Simulation summary

| Compound | Space group | Case | Theory | Remark | Result |
|---|---|---|---|---|---|
| Ti<sub>4</sub>NO | P2/m, monoclinic | - | HSE06 | - | volume 12.0 Å³ per atom |
| SrCu<sub>2</sub>O<sub>3</sub> | Cmmm, orthorhombic | 5 GPa | SevenNet-l3i5 (machine-learned potential) | - | highest zone-centre vibration of the computed cell 613.2 cm⁻¹ |
| RbNaMg<sub>2</sub>As<sub>2</sub> | P4mm, tetragonal | lattice fixed to that of KNaMg<sub>2</sub>As<sub>2</sub> | r²SCAN | - | theoretical band gap 1.52 eV |
| tantalum dioxyfluoride | Imma, orthorhombic | - | PBEsol | without LO-TO splitting | highest zone-center phonon frequency 1032 cm⁻¹ |
| Be2Zn2Te3Se | C2 | - | PBEsol | - | hole mass (harmonic mean over directions) 0.266 m_e; shear modulus (Hill average) 33.09 GPa; Young's modulus (Hill average) 83.55 GPa; highest zone-centre vibration of the computed cell 489.9 cm⁻¹; energy of mixing from BeZnTe2 and BeZnSe2 in the I-42d structure 14.22 meV/atom; Poisson's ratio (Hill average) 0.263 |
| Al4P3As | Amm2 | - | PET-MAD-S 1.6 (machine-learned potential) | - | lowest optical phonon at the zone centre (negative if imaginary) 88.37 cm⁻¹; mean lattice thermal conductivity at 300 K 60.09 W/(m K); mean lattice thermal conductivity at 300 K with a single isotope of each element 60.09 W/(m K) |
| SnPbSeTe | Pmc2<sub>1</sub>, orthorhombic | - | HISS | - | theoretical band gap 0.76 eV |
| W<sub>2</sub>Mo | Cmcm, orthorhombic | - | EAM (force field) | - | volume 15.9 Å³ per atom |
| CdPbSnSe<sub>3</sub> | P3m1, trigonal | - | PET-MAD-S 1.6 (machine-learned potential) | - | lowest optical phonon at the zone centre (negative if imaginary) 45.99 cm⁻¹ |
| Cd<sub>2</sub>MgZn<sub>3</sub>S<sub>2</sub>Se<sub>4</sub> | P1, triclinic | - | r²SCAN+D4 | - | volume 23.8 Å³ per atom |
| Al<sub>7</sub>As<sub>2</sub>Sb<sub>5</sub> | R3m, rhombohedral | - | PET-OMAD-S (machine-learned potential) | - | shear modulus (Hill average) 29.46 GPa; Young's modulus (Hill average) 74.88 GPa; elastic constant C11 98.07 GPa; elastic constant C12 33.84 GPa; elastic constant C13 30.03 GPa; elastic constant C33 106.2 GPa |
| MgCeSn | I4/mmm, tetragonal | ε<sub>biax</sub> = +1% in the (100) plane | PET-OMat-S (machine-learned potential) | without LO-TO splitting | highest zone-center phonon frequency 212 cm⁻¹ |
| Al<sub>3</sub>As<sub>2</sub>Sb | I-4m2, tetragonal | -4.5% biaxial (001) strain at constant perpendicular cell length | HSE06 | - | theoretical band gap 1.41 eV |
| Ba<sub>2</sub>SrCa<sub>7</sub>Mg<sub>2</sub> | I4mm, tetragonal | - | r²SCAN | - | density of states within about 0.4 eV of the Fermi level 1.111 states/eV per atom; highest zone-centre vibration of the computed cell 191.1 cm⁻¹; energy of mixing from BaCa4Mg and BaSr4Mg in the P4/mmm structure 4.32 meV/atom |
| fcc calcium | Fm-3m, cubic | [111] axis strained uniaxially by -1.5% | MACE-MPA-0 (machine-learned potential) | - | energy relative to the unstrained cell 1.121 meV/atom; uniaxial stress, positive in tension -0.564 GPa |
| CuAuIn4 | P4/mmm | - | WC | - | density of states within about 0.4 eV of the Fermi level 0.320 states/eV per atom |